r2SCAN+D3(BJ)-ATM predicts that a neutral Ru-on-Nb antisite in NbRuGe (P-6m2) (36-atom cell, from the pure elements) (remark: doubtful) has a formation energy of 1.1 eV.
SevenNet-l3i5+D3(BJ) (machine-learned potential) predicts that a neutral Se-on-Te antisite defect (Se<sub>Te</sub>) (site 5 of 5) in a sheet of Ga<sub>4</sub>In<sub>2</sub>SeTe<sub>5</sub> (vs. pure elements, 36 atoms/cell) has a formation energy of -0.4 eV.
MACE-MPA-0 (machine-learned potential) gives a neutral missing N atom (V<sub>N</sub>) in Hf<sub>4</sub>NO (P-1) (vs. pure elements, 36 atoms/cell) a formation energy of 3.6 eV.
GGA-PBEsol predicts that a neutral missing La atom (V<sub>La</sub>) (next to 5 Ga and 2 Sn) in Ga<sub>3</sub>La<sub>4</sub>Sn (Pmm2) (vs. pure elements, 32 atoms/cell) has a formation energy of 3.0 eV.
HSE predicts that a neutral Os interstitial in YOs2Si2 (I4/mmm) (25-atom cell, from the pure elements) (remark: doubtful: it includes the strain energy of another functional's geometry) has a formation energy of 3.8 eV.
LDA gives a neutral missing Ni atom (V<sub>Ni</sub>) in HfNi<sub>4</sub>Pt (F-43m) (vs. pure elements, 24 atoms/cell) (remark: doubtful: it includes the strain energy of another functional's geometry) a formation energy of 1.9 eV.
LDA gives a neutral missing N atom (V<sub>N</sub>) (site 4 of 4) in CN<sub>7</sub>Zr<sub>8</sub> (P4/mmm) (vs. pure elements, 32 atoms/cell) (remark: doubtful: it includes the strain energy of another functional's geometry) a formation energy of 4.0 eV.
r²SCAN predicts that a neutral Al-on-Ga antisite defect (Al<sub>Ga</sub>) in AlGa<sub>2</sub>In<sub>3</sub>Sb<sub>6</sub> (P2) (vs. pure elements, 24 atoms/cell) has a formation energy of -0.1 eV.
MACE-MPA-0 (machine-learned potential) gives neutral Cu in an interstitial position (Cu<sub>i</sub>) in BaGa<sub>4</sub>O<sub>8</sub>Sr (P-31m) (vs. pure elements, 42 atoms/cell) a formation energy of 2.1 eV.
PET-OMAD-S (machine-learned potential) gives a neutral Zr-on-Pd antisite defect (Zr<sub>Pd</sub>) in NbPdZr<sub>2</sub> (P4/mmm) (vs. pure elements, 32 atoms/cell) a formation energy of 2.0 eV.
HSE predicts that a neutral missing Rh atom (V<sub>Rh</sub>) in Al<sub>4</sub>LaRhSi<sub>2</sub> (P4/mmm) (vs. pure elements, 32 atoms/cell) (remark: doubtful: it includes the strain energy of another functional's geometry) has a formation energy of 5.1 eV.
GGA-PBEsol predicts that a neutral missing Mg atom (V<sub>Mg</sub>) in Ag<sub>3</sub>Ga<sub>3</sub>Mg (R-3) (vs. pure elements, 28 atoms/cell) has a formation energy of 1.0 eV.